Crystal  Case  Functional  Remark  Result
reduced-density amorphous InGaZnO4 (ρ = 5.53 g cm⁻³)  O atom (neighbours Zn at 1.87 Å (which has 4 O), In at 2.05 Å (4 O), In at 2.10 Å (3 O); 2.97 Å from the defect) at an O vacancy holding one H (charge 0; as H on metal; the missing O was bonded to 1 In, 1 Ga and 2 Zn; nearest metals Ga at 1.9 Å, Zn at 2.0 Å, In at 2.2 Å, Zn at 2.7 Å and Ga at 3.5 Å)  r2SCAN meta-GGA  a learned potential made the glass; it may ionize in a larger cell; this form is never the stable one in HSE06  net s spin on the atom (in its PAW sphere) 0.007 electrons; net p spin on the atom (in its PAW sphere) 0.048 electrons
CF3O⁻ formation through loss of neutral CH3 in DEA to gaseous CF3OCH3  parent molecule: methyl trifluoromethyl ether  r²SCAN-D4//ωB97X-D3(BJ)  not checked against measurements  thermochemical threshold energy at 0 K -0.60 eV